DFT results

| Crystal | Case | Theory | Remark | Result |
|---|---|---|---|---|
| substrate-free HfO<sub>2</sub> film 5 cation layers thick, cut parallel to the (-111) plane of the monoclinic P21/c crystal | with 2 × (O replaced by 2 F) on each face per 44 Å² cell | r2SCAN+rVV10 | not checked against measurements | average nearest-neighbour bond length in cation plane 1 counted inwards from the surface (mean of upper and lower faces) 2.110 Å; average nearest-neighbour bond length in cation plane 2 counted inwards from the surface (mean of upper and lower faces) 2.127 Å; average nearest-neighbour bond length in cation plane 3 counted inwards from the surface (mean of upper and lower faces) 2.126 Å |
| substrate-free ZrO<sub>2</sub> film 5 cation layers thick, cut parallel to the (111) plane of the monoclinic P21/c crystal | with 4 HF taken up on each face per 49 Å² cell | r2SCAN+rVV10 | not checked against measurements | average nearest-neighbour bond length in cation plane 1 counted inwards from the surface (mean of upper and lower faces) 2.115 Å; average nearest-neighbour bond length in cation plane 2 counted inwards from the surface (mean of upper and lower faces) 2.144 Å; average nearest-neighbour bond length in cation plane 3 counted inwards from the surface (mean of upper and lower faces) 2.144 Å |
| unsupported 8-cation-layer (101) slab cleaved from ferroelectric o-Hf<sub>0.5</sub>Zr<sub>0.5</sub>O<sub>2</sub> (Pca21) | polar axis c, Hf and Zr in alternate planes, with 2 H2O taken up on each face per 37 Å² cell | r2SCAN+rVV10 | not checked against measurements; it may have no barrier to the lower form; only metastable | average bond length in cation layer 1 from the positive polar surface 2.111 Å; average bond length in cation layer 2 from the positive polar surface 2.126 Å; average bond length in cation layer 3 from the positive polar surface 2.132 Å; average bond length in cation layer 4 from the positive polar surface 2.127 Å; average bond length in cation layer 5 from the positive polar surface 2.130 Å; average bond length in cation layer 6 from the positive polar surface 2.120 Å |